Computed values

r2SCAN gives LiLa3SiS7 (P63) an electron density of states mass of 1.7 m_e, an effective density of conduction states at 300 K of 5.4e+19 per cm³, a distance to the next conduction band of 0.44 eV, a hole mass of 0.84 m_e, a hole density of states mass of 1.2 m_e and an effective density of valence states at 300 K of 3.1e+19 per cm³.

r2SCAN predicts that SnTa3(PO4)6 (R3) has an electron density of states mass of 5.1 m_e, an effective density of conduction states at 300 K of 2.9e+20 per cm³, a distance to the next conduction band of its spin of 0.04 eV, a distance to the conduction bottom of the other spin of 0.10 eV, a hole mass of 8.9 m_e and a hole density of states mass of 8.2 m_e.

r2SCAN gives wurtzite-stannite Cu₂MnGeS₄ an electron density of states mass of 0.66 m_e, an effective density of conduction states at 300 K of 1.3e+19 per cm³, a distance to the next conduction band of its spin of 0.24 eV, a hole mass of 1.6 m_e, a hole density of states mass of 1.8 m_e and an effective density of valence states at 300 K of 5.8e+19 per cm³.

r2SCAN predicts that Gd2HfO5 (Cmcm) has an electron density of states mass of 0.59 m_e, an effective density of conduction states at 300 K of 1.1e+19 per cm³, a distance to the next conduction band of its spin of 0.70 eV, a hole mass of 2.4 m_e, a hole density of states mass of 3.7 m_e and an effective density of valence states at 300 K of 1.8e+20 per cm³.

r²SCAN+U gives chromium tungsten fluoride (CrWF₆) (R3̄) an electron density of states mass of 7.0 m_e, an effective density of conduction states at 300 K of 4.6e+20 per cm³, a distance to the next conduction band of its spin of 0.00 eV, a distance to the conduction bottom of the other spin of 0.90 eV, a hole mass of 7.6 m_e and a hole density of states mass of 6.4 m_e.

r²SCAN+rVV10 predicts that KIn2NpI6 (R3) has an electron density of states mass of 18 m_e, an effective density of conduction states at 300 K of 1.9e+21 per cm³, a distance to the next conduction band of its spin of 0.05 eV, a distance to the conduction bottom of the other spin of 0.78 eV, a hole mass of 1.7 m_e and a hole density of states mass of 0.85 m_e.

r²SCAN+rVV10 predicts that Cs2ReBr5Cl (I4mm) has an electron density of states mass of 3.0 m_e, an effective density of conduction states at 300 K of 1.3e+20 per cm³, a distance to the next conduction band of its spin of 0.07 eV, a hole mass of 2.5 m_e, a hole density of states mass of 3.4 m_e and an effective density of valence states at 300 K of 1.5e+20 per cm³.

r²SCAN+U predicts that sodium scandium chromium oxide (Na₃ScCr₂O₆) (C2/m) has an electron density of states mass of 7.7 m_e, an effective density of conduction states at 300 K of 5.3e+20 per cm³, a distance to the next conduction band of its spin of 0.03 eV, a hole mass of 6.4 m_e, a hole density of states mass of 9.6 m_e and an effective density of valence states at 300 K of 7.4e+20 per cm³.